First-principles data

Crystal, Space group, Case, Theory, Remark, Result
orthorhombic W₃S₈O, Cmmm, -, r2SCAN, without LO-TO splitting, highest zone-center phonon 507 cm-1
tetragonal CaYPt₂, P4/mmm, -1.5% uniaxial strain parallel to [001], HSE06, -, lowest optical phonon at the zone centre (negative if imaginary) 71.12 cm⁻¹
trigonal Hf₂TiS₆, P3̄m1, biaxially strained by +2% in the (0001) plane, MACE-MPA-0+D3(BJ) (machine-learned potential), -, lowest optical phonon at the zone centre (negative if imaginary) -72.28 cm⁻¹
tetragonal VAu₃Cu₂, P4/mmm, -, PET-MAD-S 1.6 (machine-learned potential), not the ground state, formation energy -0.02 eV/atom